We ran PBEsol on HSE06 geometries on the Be_B–V_B pair in hexagonal boron nitride (at the measured lattice, charge -1, spin 1/2, about C1 symmetry, nucleus: B with 3 N at 1.42 to 1.50 Å, 4.08 Å from the atom with the most spin) and found that its isotropic component of the boron-11 hyperfine interaction is 11.7 MHz, its ¹¹B anisotropic hyperfine constant b (A∥ = a + 2b) is 1.96 MHz, its e²qQ/h for ¹¹B is 2.90 MHz and its Voronoi spin population of the atom is 0.011 electrons.